DFT results

rMS-RPBEl predicts that Sc₃Pd₂Sn₄ (No. 174) has a ΔE_f of -0.73 eV per atom. MACE-MPA-0 (machine-learned potential) predicts that LiAgIn2Se4 (I-4) has a ΔE_f of -0.66 eV per atom. OFR2 predicts that Zr₆AuSn (No. 200) has a ΔE_f of -0.41 eV per atom. r2SCAN-L gives BaCa₂Al (No. 63) (remark: doubtful: it includes the strain energy of another functional's geometry) a ΔE_f of -0.13 eV per atom. rev-vdW-DF2 gives MoReS₄ (No. 11) a ΔE_f of -0.73 eV per atom. r2SCAN meta-GGA gives MgCd2HgTe4 (P3m1) (P3m1 order with 10% unlike pairs) a ΔE_f of -0.59 eV per atom. HSE06 hybrid DFT gives PbCd₄SSe₄ (No. 160) (remark: doubtful: it includes the strain energy of another functional's geometry) a ΔE_f of -0.59 eV per atom. revTPSS predicts that IrNiCuAl (No. 47) (remark: doubtful: it includes the strain energy of another functional's geometry) has a ΔE_f of -0.37 eV per atom.